First-principles data

* MgCdZn2Se3S (space group Cm): CAM-B3LYP calculated bandgap 5.05 eV
* VW2 (space group I4/mmm): HSE06 electronic density of states near the Fermi level (within about 0.2 eV) 0.390 states/eV per atom, Fermi velocity averaged over the Fermi surface 7.607 10⁵ m/s
* InGa2Al2P3Sb2 (space group Cm): HSE06 atomic volume 24.5 A^3/atom
* Ti2Au4Ni2B (space group I4/mmm): HSE06 atomic volume 14.9 A^3/atom